First-principles data

NiRu5Sc6 in Immm | r²SCAN | elastic constant C11 223 GPa | elastic constant C12 87.6 GPa | elastic constant C13 126 GPa | elastic constant C22 257 GPa | elastic constant C23 88.5 GPa | elastic constant C33 224 GPa
HfLa2P4Zr in P2/m | r²SCAN | elastic constant C46 29.7 GPa
Zr4GeSb7 in Pm | r²SCAN | elastic constant C46 -2.9 GPa
C4H22Cl3NdO10 in P-1 | r2SCAN+rVV10 | elastic constant C45 -3.0 GPa | elastic constant C46 -1.8 GPa | elastic constant C56 1.3 GPa
Ca2PtZn2 in C2/c | r²SCAN | elastic constant C44 23.8 GPa | elastic constant C55 44.3 GPa | elastic constant C66 22.8 GPa | elastic constant C15 -17.1 GPa | elastic constant C25 13.9 GPa | elastic constant C35 -13.9 GPa
LaBiO2S in P21/m | r²SCAN | elastic constant C46 -11.6 GPa
Co2Sn2Zr in Pmmn | r²SCAN | elastic constant C11 212 GPa | elastic constant C12 85.1 GPa | elastic constant C13 91.9 GPa | elastic constant C22 225 GPa | elastic constant C23 68.2 GPa | elastic constant C33 202 GPa
ordered Zr0.25Ti0.75Si in Pm | r²SCAN | elastic constant C46 -3.2 GPa
BaCrF4 in C2/m | r2SCAN+U | elastic constant C46 -3.0 GPa
La3SnO in Pm-3m | r2SCAN+rVV10 | elastic constant C11 138 GPa | elastic constant C12 47.3 GPa | elastic constant C44 34.7 GPa
Pd2Pt7 in P-31m | r²SCAN | elastic constant C11 342 GPa | elastic constant C12 201 GPa | elastic constant C13 196 GPa | elastic constant C33 338 GPa | elastic constant C44 46.3 GPa | elastic constant C15 11.3 GPa
Au3Mg2Ti in P4/mmm | r²SCAN | elastic constant C11 138 GPa | elastic constant C12 85.4 GPa | elastic constant C13 95.1 GPa | elastic constant C33 131 GPa | elastic constant C44 65.8 GPa | elastic constant C66 52.0 GPa
Ga3SrZn4 in P4/mmm | r²SCAN | elastic constant C11 116 GPa | elastic constant C12 23.4 GPa | elastic constant C13 46.3 GPa | elastic constant C33 112 GPa | elastic constant C44 25.1 GPa | elastic constant C66 23.5 GPa
CGaSc2V in P4/mmm | r²SCAN | elastic constant C11 264 GPa | elastic constant C12 18.3 GPa | elastic constant C13 50.1 GPa | elastic constant C33 313 GPa | elastic constant C44 83.8 GPa | elastic constant C66 61.8 GPa
half-Heusler RhSnTa | r²SCAN | elastic constant C11 273 GPa | elastic constant C12 135 GPa | elastic constant C44 81.8 GPa
CaGa4Sr2 in Immm | r²SCAN | elastic constant C44 21.8 GPa | elastic constant C55 26.4 GPa | elastic constant C66 28.5 GPa